Task: estimate the RPBE ΔSCF on r²SCAN+rVV10 geometries result for a Co atom (in C11H10Co2O5; bonded to 4 C and Co, and to Mo of the surface) of the adsorbed product of the step CCTBA → CO* + C11H10Co2O5* (CCTBA dissociates at its Co-C bond) on adsorbate-free Mo (110) facet (0.89 nm⁻² coverage) (remark: not checked against measurements; the product may have lower forms; less sure for a transition metal in a compound).
Answer: core-level Co 2p3/2 binding-energy shift (relative to Co bonded to 5 C and Co in gaseous CCTBA, after adding the adsorbate-free surface's work function) -3.01 eV

Q: What does RPBE ΔSCF on r²SCAN+rVV10 geometries give for a surface Co atom (bonded to H and 9 Co; level with the adsorbate-free surface's top heavy atom; one of 2 alike) beside the adsorbed product of the step GeH4 → GeH3* + H* on adsorbate-free Co (0001) facet (1.19 nm⁻² coverage) (remark: its lab check passed, but had no case like this; the product may have lower forms; about the mean of a spin-split line)?
A: The binding energy offset of the cobalt 2p3/2 photoemission peak from the substrate's own peak is -0.11 eV.